compound  case  method  remark  harmonic wavenumber [cm-1]  harmonic wavenumber with D in place of H [cm-1]
OH-terminated α-cristobalite SiO₂(101) with 4.9 single Si-OH groups per nm²  band of the O-O stretch of OH bonded to Hf and O (one mode per cell) at the reacting site after the step O-HfCl3* + H2O2 → O-HfCl2(OOH)* + HCl (earlier: HfCl4 binds at O-H and loses Cl as HCl), slab model with a cell area of 1.6 nm²  r2SCAN+rVV10  such values missed their lab check in r2SCAN+rVV10; the product may have lower forms  886  885